Q: What does the study of doping limits (r2SCAN, against HSE06's band edges) give for Sr2La2O5 (space group #64)?
A: The n-type doping limit below the conduction band minimum is 0.72 eV, the EF − EV at the p-type doping limit is 1.43 eV and the doping limit (lesser of n-type and p-type) is 0.72 eV.

Q: What does the study of doping limits (r2SCAN, against HSE06's band edges) give for wurtzite ZnO (space group P63mc)?
A: The n-type doping limit below the conduction band minimum is -1.87 eV, the EF − EV at the p-type doping limit is 0.03 eV and the doping limit (lesser of n-type and p-type) is -1.87 eV.

Task: estimate the the study of doping limits (r2SCAN, against HSE06's band edges) result for Li2SrGeSe4 (space group #121).
Answer: n-type doping limit below the conduction band minimum 0.39 eV

Q: What does the study of doping limits (r2SCAN+rVV10, against HSE06's band edges) give for CdSb4Se7 (space group P-3m1)?
A: The n-type doping limit below the conduction band minimum is 0.15 eV and the EF − EV at the p-type doping limit is 0.02 eV.

Task: estimate the the study of doping limits (r2SCAN+rVV10, against HSE06's band edges) result for Bi3SeCl7 (space group #156).
Answer: n-type doping limit below the conduction band minimum 0.80 eV

Q: What does the study of doping limits (r2SCAN+rVV10, against HSE06's band edges) give for WSeS (space group #164)?
A: The n-type doping limit below the conduction band minimum is -1.00 eV.

Q: What does the study of doping limits (r2SCAN+rVV10, against HSE06's band edges) give for chalcopyrite MgSnSb2?
A: The n-type doping limit below the conduction band minimum is 0.02 eV, the EF − EV at the p-type doping limit is 0.14 eV and the larger of the doping-limit offsets EC − E_lim(n) and E_lim(p) − EV is 0.14 eV.

Task: estimate the the study of doping limits (r2SCAN, against HSE06's band edges) result for beta-BiAsO4.
Answer: n-type doping limit below the conduction band minimum 1.00 eV and EF − EV at the p-type doping limit 1.26 eV

Q: What does the study of doping limits (r2SCAN, against HSE06's band edges) give for LuGaN2 (space group #33)?
A: The n-type doping limit below the conduction band minimum is -0.14 eV and the EF − EV at the p-type doping limit is 0.80 eV.

Q: What does the study of doping limits (r2SCAN+rVV10, against HSE06's band edges) give for BiSb3S6 (space group #11)?
A: The n-type doping limit below the conduction band minimum is 0.30 eV.

Task: estimate the the study of doping limits (r2SCAN, against HSE06's band edges) result for behierite (TaBO4).
Answer: n-type doping limit below the conduction band minimum -0.03 eV and EF − EV at the p-type doping limit 0.94 eV

Q: What does the study of doping limits (r2SCAN+rVV10, against HSE06's band edges) give for IrAsTe (space group P213)?
A: The n-type doping limit below the conduction band minimum is 0.05 eV, the EF − EV at the p-type doping limit is 0.22 eV and the doping limit (lesser of n-type and p-type) is 0.05 eV.